At the rev-vdW-DF2 level, CH3OH adsorbed on CH2CHCH2-precovered Ru(0001) with 2.9 CH2CHCH2 per nm² (1.02 nm² cell) (remark: this method missed its lab check on clean surfaces; it binds differently on the clean surface) shows a shift in adsorption energy vs. the clean surface (positive if weaker) of 0.20 eV.
At the optB88-vdW//rev-vdW-DF2 level, CH3CHOH adsorbed on the Mo(110) surface at an ethylbenzene precoverage of 1.7 nm⁻² (1.75 nm² cell, PhEt: ethylbenzene) (remark: the same calculation in rev-vdW-DF2 missed its lab check on clean surfaces; the search may have missed a lower arrangement of the layer; the clean surface's cell may differ in width) shows a shift in adsorption energy vs. the clean surface (positive if weaker) of 0.20 eV.